DFT results

| Formula | Symmetry | System | Theory | Result |
|---|---|---|---|---|
| Hg6 S5 Se1 | No. 12 | - | r2SCAN meta-GGA | volume 21.5 Å³/atom |
| Ag1 Cd1 O4 P1 | No. 82 | - | r2SCAN meta-GGA | hole conductivity effective mass (directional harmonic mean) 3.486 m_e |
| ordered Ba$_{0.5}$Sr$_{1.5}$MgAs$_2$ | No. 8 | +1.5% [001] uniaxial strain, lateral dimensions fixed | DFT (PBEsol) | computed E$_g$^dir 0.971 eV |
| Cl5 Fr2 O1 W1 | No. 107 | - | DFT (PBEsol) | formation energy per atom -1.64 eV atom⁻¹ |